First-principles data

| Formula | Space group | Theory | Heat of formation [eV atom⁻¹] |
|---|---|---|---|
| ZrTa3C4 | I4/mmm | SevenNet-l3i5 (machine-learned potential) | -0.70 |